| crystal | case | theory | remark | result |
|---|---|---|---|---|
| freestanding (011)-oriented monoclinic Hf0.5Zr0.5O2 (P21/c) thin film with a thickness of 8 cation layers | 38 Å² in-plane cell with alternate Hf and Zr layers, 1 O replaced by 1 × 2 Cl at each of the two surfaces | r²SCAN+rVV10 | not checked against measurements | surface energy (mean of both faces, relative to the crystal and free HCl and H2O at 0 K) 0.66 J m⁻²; formation energy relative to bulk monoclinic P21/c and gas-phase HCl and H2O at 0 K 192.7 meV per cation; oxygen-to-chlorine substitution energy of the bare film per O replaced by 2 Cl (reactant HCl, byproduct H2O, negative if favorable) -2.889 eV; size of the vacuum-level shift from one face to the other 0.04 eV; change in ionization potential relative to the bare film (from the bulk VBM, averaged over both surfaces) 2.44 eV |
| t-HfO2 (001) slab in vacuum (P42/nmc, 6 cation layers) | pristine surface, indexed using lattice parameters 3.6, 3.6 and 5.2 Å | one-shot HSE06 on r²SCAN+rVV10 orbitals and geometries | not checked against measurements; it may have no barrier to the lower form; only metastable | surface energy (mean of both faces) 1.33 J m⁻²; excess energy over the monoclinic bulk crystal (space group P21/c) 507.9 meV per cation |